First-principles data

With r2SCAN, we obtain for Sc2NiAl3 (R-3m) a single-crystal elastic constant C33 of 219.4 GPa, a single-crystal elastic constant C44 of 72.88 GPa, an isotropic Poisson ratio (VRH) of 0.215, a longitudinal wave speed cL in a polycrystal of 7.385 km s⁻¹, a shear sound speed (polycrystalline) of 4.450 km s⁻¹ and a θD from the mean sound velocity of 574.1 K. Calculations on AuCuCl6 (R-3) with SevenNet-l3i5 (machine-learned potential) yield a cell volume per atom of 23.7 Å³/atom. With HSE06, we obtain for Au2HgSiS3Se (Cm) a calculated bandgap energy of 1.57 eV. Calculations on W3Ta7 (C2/m) with PBEsol yield a near-Fermi-level density of states (DOS, window half-width ≈ 0.2 eV) of 0.969 states/eV per atom.